First-principles data

crystal & space group & theory & net spin moment [μ_B/atom] \\
\hline
cubic Mo3Ir & Pm-3n, No. 223 & r2SCAN & 0.0 \\
LuPdTe & F-43m & r2SCAN+rVV10 & 0.0 \\
BaZn2Cl6 & P-31m & r2SCAN+rVV10 & 0.0 \\
orthorhombic ThMgAg2Pb2 & Pmn2_1, No. 31 & r2SCAN & 0.0 \\
Cs3InV2O8 & P-3m1 & r2SCAN & 0.0 \\
K2Cu9S6 & Amm2 & r2SCAN & 0.0 \\
ilmenite potassium metaantimonate & - & vdW-DF3-opt2 & 0.0 \\
orthorhombic CsRbZnO2 & Ima2, No. 46 & r2SCAN & 0.0 \\
rhombohedral Rb3SbTe4 & R3c, No. 161 & r2SCAN+rVV10 & 0.0 \\
silver subfluoride (Ag2F) & P-3m1, No. 164 & r2SCAN+rVV10 & 0.0 \\
B2AsP & I-42d & r2SCAN+rVV10 & 0.0 \\
orthorhombic NaZn3AlS5 & Pmn2_1, No. 31 & r2SCAN+rVV10 & 0.0 \\
trigonal Cs2Li2Pt3Ga4 & P-3m1, No. 164 & PBE & 0.0 \\
thortveitite-type In2Ge2O7 & C2/m & r2SCAN & 0.0 \\
RbCoS2 & C2/c & r2SCAN+rVV10 & 0.2 \\
ThAu2Bi & Fm-3m & PBE & 0.0 \\
MgV2O6 & C2/m & PBE0 & 0.0 \\
BN & F-43m & HSE06+D3 & 0.0 \\
monoclinic lithium metatitanate (Li2TiO3) & C2/m, No. 12 & r2SCAN+rVV10 & 0.0 \\
trigonal InGaS3 & P-3m1, No. 164 & HSE06+D3 & 0.0 \\
K2HgSiO4 & C2 & LDA & 0.0 \\
cubic Ga2Al2C3 & F-43m, No. 216 & r2SCAN & 0.0 \\
hexagonal CaAlSi & P6_3/mmc, No. 194 & r2SCAN & 0.0 \\
orthorhombic Mo2MnB4 & Immm, No. 71 & r2SCAN & 0.0 \\